Calculated properties

Cd2MgSe3 [P3m1] by GW (G0W0 from r2SCAN) -> computed energy gap 2.1 eV
AsIn2O8W [Cmmm] by MS1 -> electronic DOS in a window of about ±0.4 eV centered on the Fermi energy 0.102 states/eV per atom
Cu4HfIn2Ti [P4/mmm] by OFR2 -> electronic DOS in a window of about ±0.2 eV centered on the Fermi energy 0.400 states/eV per atom
CdHg2S5SeZn3 [Cm], under biaxial strain of +3.6% in the (001) plane by PBEsol -> energy difference ΔE with respect to the unstrained lattice 19.78 meV atom⁻¹, avg. in-plane stress (+ = tension) 3.839 GPa
AsI4Sb3Te4 [Cm] by rVV10 -> E_f -0.4 eV/atom
HfMgO6Sc2 [R3] by HSE06 -> computed energy gap 6.4 eV
Al4InP4Sb [R3m], under uniaxial strain of +1.5% in the [11-20] direction by r2SCAN -> min. optical phonon freq. at Γ (imag. as negative) 42.88 1/cm
Ag2GeMgTe4 [I-4] by PBEsol (remark: doubtful: the gap is so narrow that the bands may be inverted) -> hole effective mass (harmonic mean over directions) 0.089 m_0
Al3Au4 [Immm], using the Pd4Al3 cell parameters by r2SCAN -> ⟨dNN⟩ 2.609 Å, average nearest-neighbor distance at the 12-coordinate Au site 2.772 Å
Ba2LaRuO6 [R-3], +2% uniaxial strain along [0001], other dimensions held by r2SCAN (remark: not the ground state) -> net magnetization 0.3 μB per atom
GaIn3NSb3 [R3m] by PET-MAD-S 1.6 (machine-learned potential) -> bulk modulus B 51 GPa
HfO6SnSr2 [C2/m] by r2SCAN+D3(BJ)-ATM -> volume per atom 13 Å³ per atom